First-principles data

Compound  Space group  System  Method  Remark  Result  observed
surface-bound CH3O on the Si-terminated (112) plane of tetragonal-phase MoSi2  -  1.24 nm² cell  rev-vdW-DF2  not checked against measurements; the surface itself rearranges; may be far too high, as forms that rebuild the surface were set aside  mean formation energy per adsorbate (10.5 per nm², against CH4(g), H2O(g) and H2(g)) 0.30 eV; mean formation energy per adsorbate (11.3 per nm², against CH4(g), H2O(g) and H2(g)) 0.47 eV; mean formation energy per adsorbate (12.9 per nm², against CH4(g), H2O(g) and H2(g)) 0.95 eV  -
OSG (SiCOH) with two methyl groups per three Si atoms (modeled as Si27C18O45H54)  -  reaction Si-O + H2 → Si-H + H-O of one molecule with one Si-O bond, at one 1.61 Å bond picked as typical, with the attacked Si bonded to 4 O, and the leaving O to 2 Si at an angle of 145° to the bond  rev-vdW-DF2 on r2SCAN+rVV10 geometries  the same calculation in r2SCAN+rVV10 missed its lab check on reaction energies; the glass is a bond-switching model  reaction energy (from the free gas and the empty glass, negative if favourable) 1.23 eV  -
uncovered (-111) face of HfO2 in the monoclinic phase  -  recoil ejection of O from the surface, kick along the outward normal to the O atom, which has 2 O-Hf bonds to the surface and is outermost, 1.31 nm² cell at 0 K, one trajectory after a recoil of 10.97 eV  r2SCAN molecular dynamics  -  magnetic moment within the O's atomic spheres (at 56.59 fs) 1.21 μB; magnetic moment within the O's atomic spheres (at 69.07 fs) 1.24 μB  -
O-site Cl dopant in amorphous InGaZnO (In/Ga/Zn = 1/3/2)  -  at an O site originally bonded to Ga at 1.82 Å, Zn at 1.99 Å, Zn at 2.00 Å, Zn at 2.02 Å, Fermi level at the conduction band minimum, against ½Cl2 and ½O2  r2SCAN meta-GGA  a learned potential made the glass; not checked against measurements; one site in one model  formation energy (charge +1) 2.10 eV  -
a-In–Ga–Zn–O with cation ratio In:Ga:Zn = 2:1:2  -  Zn atom (bonded to 4 O at 1.97 to 2.07 Å), defect-free, quenched sample 1  r2SCAN with semicore states  such values missed their lab check; a learned potential made the glass  quadrupole coupling C_Q of ⁶⁷Zn 33.7 MHz  -
zinc blende GaN with Sc on 41.7% of the cation sites  -  stress-free, one quasi-random Ga28Sc20N48 cell  r2SCAN meta-GGA  -  lattice constant a 4.656 Å  -
α-cristobalite SiO2(101) with 4.9 single silanols per nm²  -  reaction O-H* + PO(OMe)3 → O-PO(OMe)2* + MeOH (first ligand exchange), 1.63 nm² cell  ωB97M-V//r2SCAN+rVV10 with a CCSD(T) cluster correction  r2SCAN+rVV10 missed its lab check on barriers  activation barrier (from the adsorbed state) 2.08 eV; transition-state energy (relative to the separated reactants) 0.89 eV; reverse barrier (from the adsorbed products) 2.00 eV  -
reaction cyclo[CH2CHCHCHCHCH]* → C6H6* + H* on Rh(111) precovered with 7.9 CO per nm²  -  1.01 nm² cell  RPBE//rev-vdW-DF2  -  activation barrier from the adsorbed reactant 0.44 eV; reverse activation barrier from the separately adsorbed products 0.93 eV; energy of the transition state less that on the clean surface, both relative to the gas 1.81 eV  -
decomposition of surface-bound BHCl to surface-bound BCl and hydrogen adatom on Ni(111)  -  -  RPBE//rev-vdW-DF2  not checked against measurements  reaction energy (each species adsorbed separately) -0.37 eV  -
low-density amorphous InGaZnO4 (4.75 g/cm³)  -  O atom (bonded to 1 In, 1 Ga and 1 Zn; 3.48 Å from the defect) at interstitial H (charge -1; as a hydroxyl; nearest metals Zn at 2.4 Å, In at 2.6 Å, In at 2.6 Å, In at 2.9 Å and Zn at 3.2 Å)  HSE06 on r2SCAN geometries  such values missed their lab check; a learned potential made the glass; it may ionize in a larger cell; metals trap two of the electrons, and in HSE06 such forms are almost never as stable as charge +1  quadrupole coupling C_Q of ¹⁷O 6.26 MHz  -
reaction of adsorbed IrCl3 with adsorbed BH2 to form adsorbed IrCl2 and BH2Cl on Ir(111)  -  -  rev-vdW-DF2  this method puts whole depositions too far uphill; a bond is so stretched that an adsorbate may be little more than its pieces  reaction energy (each species adsorbed separately) -0.09 eV  -
polar orthorhombic (Pca21) HfO2 with La on 12.5% of the cation sites, Ge on 6.25% of the cation sites and compensating vacancies on 3.12% of the O sites  -  stress-free, one quasi-random Hf26La4Ge2O62 cell, single domain, axis 1 the long one and 3 along the polarization as counted from fluorite  DFT (PBEsol)  not checked against measurements; the polar phase is strongly distorted  elastic constant C11 238 GPa; elastic constant C22 345 GPa; elastic constant C33 323 GPa; elastic constant C23 135 GPa; elastic constant C13 80 GPa; elastic constant C12 118 GPa  -
SiF2O(SiH2O) ring + OH⁻ reaction (aqueous, Si-O cleavage at SiF2-O, strained SiO2 cluster model)  -  3 further explicit waters, etchant at 1 mol/L, associative path  ωB97M-V/SMD//B3LYP-D4  this method missed its lab check  electronic energy of the reactant complex relative to the separated reactants -17.8 kJ/mol; electronic energy of the intermediate relative to the separated reactants (adduct) -196.5 kJ/mol; electronic energy of the second transition state relative to the separated reactants (Si-O breaks) -189.2 kJ/mol; electronic energy of the product complex relative to the separated reactants -259.2 kJ/mol  -
4H-SiC  P63mc  gallium substituting for carbon, on the 2b site with 4 Si neighbours at a mean 1.88 Å  r2SCAN with HSE06 band edges  a charge may not be stable; this method missed its lab check  highest stable charge 3 e  -
elementary step AlH(N(CH3)3)* → Al(N(CH3)3)* + H* over Co(0001)  -  -  harmonic transition-state theory on optB88-vdW//rev-vdW-DF2  the same calculation in rev-vdW-DF2 missed its lab check on barriers  log10 of the backward rate constant in s⁻¹ (300 °C, per site at unit coverages) 11.7  -
(855) cubic Mo surface  Im-3m  unreconstructed, vicinal to (211)  RPBE on rescaled PBEsol geometries  not checked against measurements  work function 3.84 eV  Mo (Im-3m): work function = 4.36 eV